Task: estimate the DFT (PBEsol) result for a magnesium dopant on a zinc site (site 1 of 2) in Cd₂O₅Zn₃ [R-3m] (1 of 12 replaced).
Answer: substitution energy -2.81 eV

Q: What does PET-OMat-S (machine-learned potential) give for the (1 0 1) face of Ca₂Rh [I4/mcm] (6.9 Å thick layer)?
A: The surface energy is 0.61 J/m2.

Q: What does AM05 give for a neutral aluminum antisite on the silver site in AgAl₃Ti₂ [P3m1] (24 atoms per supercell, pure elements as reference) (remark: doubtful: it includes the strain energy of another functional's geometry)?
A: The formation energy is 0.30 eV.

Q: What does DFT (r2SCAN) give for AuCdZr₂ [P2₁/m]?
A: The volume is 20.9 Å³/atom.

Q: What does optB86b-vdW give for the neutral oxygen vacancy (next to 2 Ta) in K₃O₉Ta₂Zr [P-3m1] (30 atoms per supercell, pure elements as reference) (remark: doubtful: it includes the strain energy of another functional's geometry)?
A: The formation energy is 0.95 eV.

Q: What does DFT (r2SCAN) give for BiPSc₂ [P6₃/mmc]?
A: The formation energy is -1.26 eV/atom.

Q: What does DFT (PBEsol) give for the (11-20) face of As₂CoO₆ [P-31m] (4.8 Å thick layer) (remark: not the ground state)?
A: The largest spin moment on one atom is 2.427 μB.

Task: estimate the DFT (PBEsol) result for the (1 0 0) face of Hg₄MgSe₅ [I-4m2] (6.5 Å thick layer).
Answer: surface energy 0.28 J/m2

Q: What does DFT (r2SCAN) give for the (11-20) surface of Ta3W2Mo [P3m1] (4.6 Å film)?
A: The density of states within about 0.2 eV of the Fermi level is 1.251 states/eV per atom.

Q: What does hybrid DFT (HSE06) give for the (1 0 0) face of Al₂GaN₃ [C2/m] (12.3 Å thick layer)?
A: The electron affinity is 2.05 eV.

Task: estimate the DFT (PBEsol) result for the (0 1 0) face of HgISbTe [Cm] (8.5 Å thick layer).
Answer: ionization potential 4.93 eV

Q: What does MACE-MPA-0 (machine-learned potential) give for Cu₉Ti [C2/m]?
A: The formation energy is -0.02 eV/atom.

Q: What does DFT (PBEsol) give for a silver dopant on a copper site in CuLa₂Pd₂ [C2/m] (1 of 6 replaced)?
A: The density of states within about 0.4 eV of the Fermi level is 0.740 states/eV per atom.

Q: What does hybrid DFT (HSE06) give for a tin dopant on an aluminum site in Al₂GaP₂Sb [I-4m2] (1 of 10 replaced)?
A: The calculated widest gap near the Fermi level is 1.203 eV and the calculated gap between filled and empty levels is 0.000 eV.

Q: What does vdW-DF3-opt1 give for Cu₂O₃Sr [Cmmm]?
A: The density of states within about 0.4 eV of the Fermi level is 0.303 states/eV per atom.

Task: estimate the vdW-DF2 result for a sheet of ZrSnSe4 [Imm2] (1 layer) (remark: doubtful).
Answer: electron affinity 5.10 eV

Task: estimate the DFT (PBEsol) result for the (1 0 0) face of Hg₅Se₂Te₃ [I-4m2] (9.0 Å thick layer).
Answer: electron affinity 4.53 eV

Q: What does DFT (PBEsol) give for vanadium(IV) oxide [C2/m]?
A: The calculated band gap is 0.00 eV.
Experiment gives VO2 (phase not stated) a band gap of 0.6 eV (approximate value).

Q: What does hybrid DFT (HSE06) give for the (1 0 1) face of scheelite-type lutetium vanadate [I4₁/a] (4.5 Å thick layer)?
A: The ionization potential is 8.07 eV.

Q: What does PBEsol+DMFT give for MgNi3 [P63/mmc]?
A: The largest lasting moment of a d shell in the paramagnet is 0.228 μB, the largest instantaneous moment of a d shell is 0.973 μB and the mass enhancement of the quasiparticles is 2.021.

Task: estimate the DFT (LDA) result for Ta2NbMoB4 [Amm2].
Answer: density of states within about 0.4 eV of the Fermi level 0.326 states/eV per atom

Task: estimate the hybrid DFT (HSE06) result for Si substituting for Ga (next to 3 As and 1 P) in Ga3Al3P2As4 [Pmm2] (1 in 6).
Answer: calculated widest gap near the Fermi level 1.762 eV and calculated gap between filled and empty levels 0.000 eV

Q: What does DFT (r2SCAN) give for CGe₃Lu₅ [P6₃/mcm]?
A: The density of states within about 0.4 eV of the Fermi level is 0.453 states/eV per atom.

Task: estimate the DFT (r2SCAN) result for the neutral niobium vacancy (site 3 of 5) in FeNb₁₄Pt [P4/mmm] (32 atoms/cell).
Answer: density of states within about 0.4 eV of the Fermi level 0.800 states/eV per atom